{"formula": "rhombohedral cesium germanium tribromide", "sg": "R3m, #160", "xc": "vdW-DF-cx", "density [g/cm³]": 4.33}
{"formula": "HoB2C", "sg": "Pbam", "xc": "GGA-PBE", "shear modulus [GPa]": 145, "Young's modulus [GPa]": 344}
{"formula": "Ca₂SiB₂O₇", "sg": "P4̄2₁m, #113", "xc": "DD-r2SCANH", "theoretical band gap [eV]": 9.67}
{"formula": "Ag₂BaGeS₄", "sg": "I4̄2m, #121", "xc": "r²SCAN", "theoretical band gap [eV]": 1.04, "experiment": "band gap = 2.12 eV (tetragonal)"}